| Crystal | Case | Functional | Remark | log10(R_Ru(0001)/R_Al₂O₃) for uptake at 150 °C | log10(R_Ru(0001)/R_Al₂O₃) for uptake at 250 °C | log10(R_Ru(0001)/R_Al₂O₃) for uptake at 350 °C |
|---|---|---|---|---|---|---|
| clean ruthenium (0001) versus OH-terminated amorphous Al₂O₃ (7.2 OH/nm²) | initial uptake of trimethylaluminium after the inhibitor acetic acid (100 Pa; a full layer wherever it stays), precursor at 10 Pa | transition-state theory on rev-vdW-DF2//r2SCAN+rVV10 (no better than guessing on published processes) | this method missed its lab check on sticking probabilities; first steps on ideal surfaces, not a film's selectivity; one patch of a glass that a learned potential made; the slab has a lower form; this approach missed its lab check on selectivity; uptake on Al2O3 is rough; uptake on Ru(0001) may be too low | -9.4 | -7.5 | -6.2 |